First-principles data

B1 PuS was studied in MACE-MPA-0 (machine-learned potential), where its bulk modulus K equals 80 GPa. In the lab, it shows a bulk modulus of 119 GPa.
Ca4Ru4BC3 (I4mm) was studied in PBEsol, where its bulk modulus K equals 57 GPa.
Within PET-OMat-S (machine-learned potential), ZnGa4Al5 (P2/m) is found to have a bulk modulus K of 52 GPa.
Within MACE-MPA-0 (machine-learned potential), Pt₃IrEu₂ (R3̄m, #166) is found to have a bulk modulus K of 136 GPa.
Co₆PdMn (P6̄m2, #187) was studied in PET-OMat-S (machine-learned potential), where its bulk modulus K equals 142 GPa.
Within PBEsol, SnNiCoSb (Pmma, #51) is found to have a bulk modulus K of 139 GPa.
Ga₂In₂SrBa₃O₁₀ (P1, #1) was studied in MACE-MPA-0 (machine-learned potential), where its bulk modulus K equals 93 GPa.
Within SevenNet-l3i5 (machine-learned potential), InCoIrHf (F4̄3m, #216) is found to have a bulk modulus K of 178 GPa.
Hf4TiC2N3 (Immm) was studied in SevenNet-l3i5 (machine-learned potential), where its bulk modulus K equals 251 GPa.
VTaSi (Pnma, #62) was studied in PBEsol, where its bulk modulus K equals 221 GPa.
Within rigid-ion Morse (force field), Ti₄Mg₄SrBaO₁₄ (Cm, #8) is found to have a bulk modulus K of 126 GPa.
Within PET-OMat-S (machine-learned potential), Sc4Ni5Zn (P4/mmm) is found to have a bulk modulus K of 110 GPa.
PdAu2Zn6 (C2/m) was studied in PBEsol, where its bulk modulus K equals 135 GPa.
Ta2CoIrGe2 (Pmc21) was studied in PET-OMat-S (machine-learned potential), where its bulk modulus K equals 221 GPa.
Ga₄Ca₃Sr₃P₈ (C2, #5) was studied in MACE-MPA-0+D3(BJ) (machine-learned potential), where its bulk modulus K equals 58 GPa.
Al₂Mo₂VNb₃ (C2, #5) was studied in PET-OMAD-S (machine-learned potential), where its bulk modulus K equals 167 GPa.